Calculated properties

an O vacancy near the interface of SiO₂ on the ±c polar faces of 4H-SiC (5.0 Å into the amorphous SiO2 from interface 1, the Si face, (0001), of 4H-SiC against SiO2, at a site bonded to 2 Si) was studied in TASK (remark: one site in one model; one charge is only metastable; the same calculation in HSE06 missed its lab check), where its transition level above valence band of 4H-SiC (+2/+1) equals -0.63 eV, its transition level above valence band of 4H-SiC (+2/0) equals -0.85 eV and its transition level above valence band of 4H-SiC (+1/0) equals -1.08 eV.